Formula	Symmetry	Theory	Remark	Bulk modulus K [GPa]
cubic GaCoRuTa	No. 216	DFT (r2SCAN)	-	229
monoclinic Ga6As5Sb	No. 8	MACE-MPA-0 (machine-learned potential)	-	47
monoclinic GaIn2AlP3Sb	No. 6	DFT (r2SCAN)	-	68
hexagonal AlCoTi	No. 194	EAM (force field)	doubtful: it relaxed to a cell whose proportions differ from the given one's by over 8%	92
trigonal RhLiSe2	No. 164	DFT-PBEsol	-	63
rhombohedral Ta15Ba2O32	No. 148	DFT (r2SCAN)	-	146
orthorhombic Ni2CuMn5Ca4As8	No. 42	PET-OMat-S (machine-learned potential)	-	69
tetragonal Ni2Y2O5	No. 84	DFT-PBEsol	-	173
cubic Al6FeY2	No. 225	DFT (r2SCAN)	doubtful	86
Y6NiPt3Ag6	P-6	SevenNet-0 (machine-learned potential)	-	81
rhombohedral Ni2IrLa	No. 160	DFT-PBEsol	-	111
trigonal WTaN	No. 157	MACE-MPA-0 (machine-learned potential)	-	267
cubic ZnRhRuTi	No. 216	PET-OMat-S (machine-learned potential)	-	184
tetragonal Ni2PdPt2Fe5	No. 99	EAM (force field)	-	173
orthorhombic NiCoFe2	No. 47	EAM (force field)	-	140
Co4PdNi3	C2/m	EAM (force field)	-	173